compound & symmetry & system & functional & remark & enthalpy of formation [eV/atom] \\
\hline
Cu$_{4}$CoAl$_{5}$ & P4/mmm & - & DFT-r2SCAN & doubtful: it includes the strain energy of another functional's geometry & -0.29 \\
HfVSn$_{2}$S$_{8}$ & P3m1 & ferromagnetically ordered & r²SCAN+D3(BJ) & doubtful: it includes the strain energy of another functional's geometry & -0.97 \\
PtCo$_{7}$ & P$\bar{6}$m2 & - & SevenNet-0 (machine-learned potential) & - & -0.01 \\
SrAg$_{2}$SnS$_{3}$Se & P2$_{1}$ & - & SevenNet-0 (machine-learned potential) & - & -0.72 \\
NaLiNb$_{2}$Te$_{4}$ & P$\bar{3}$m1 & - & PET-OMat-S (machine-learned potential) & - & -0.67 \\
Pb3SSe2 & C2/m & C2/m order & PET-OMAD-S (machine-learned potential) & - & -0.53 \\
Co4Sn & R-3m & - & DFT (LDA) & - & 0.47 \\
IrSb & F$\bar{4}$3m & - & r²SCAN+SOC & - & 0.19 \\
Nb2Sn3Te10 & C2/m & - & mBEEF & doubtful: it includes the strain energy of another functional's geometry & -0.19 \\
Si2H2Cl4 & P21/c & - & PET-OMat-S (machine-learned potential) & doubtful: it includes the strain energy of another functional's geometry & -0.90 \\
YIn$_{5}$AlN$_{7}$ & R3m & - & SevenNet-l3i5 (machine-learned potential) & - & -0.15 \\
CaHfPb$_{2}$O$_{6}$ & F$\bar{4}$3m & - & MACE-MPA-0 (machine-learned potential) & - & -2.17 \\
BaRa$_{2}$Ga$_{3}$Si$_{3}$H$_{3}$ & R3 & - & DFT-r2SCAN & - & -0.46 \\
Sc$_{3}$ZrNi$_{2}$ & P4/mmm & - & AM05 & doubtful: it includes the strain energy of another functional's geometry & -0.29 \\
Rb$_{2}$MgMnF$_{6}$ & Fm$\bar{3}$m & ferromagnetically ordered & WC & - & -2.86 \\
GePb$_{3}$ & Pmmn & - & DFT-r2SCAN & - & 0.21 \\
SrCdS$_{2}$O$_{8}$ & R$\bar{3}$ & - & PBEsol+D3(BJ) & doubtful: it includes the strain energy of another functional's geometry & -1.90 \\
Y$_{6}$ScBN$_{8}$ & P2/m & - & DFT-r2SCAN & - & -1.44 \\
Zr$_{6}$CAs & R$\bar{3}$ & - & r²SCAN+SOC & - & -0.47 \\
Lu$_{5}$Se$_{4}$S & I4/mmm & - & DFT (LDA) & doubtful: it includes the strain energy of another functional's geometry & -1.73 \\
Y$_{6}$In$_{3}$O$_{2}$ & I4/mmm & - & r²SCAN+D3(BJ)-ATM & - & -1.52 \\
MnAl2B2 & P4/mbm & - & DFT-HSE06 & doubtful & 0.05 \\
TaCo$_{8}$ & I4/mmm & - & SevenNet-0 (machine-learned potential) & - & -0.07 \\
MgZn3Se3Te & Imm2 & - & DFT-r2SCAN & - & -0.89 \\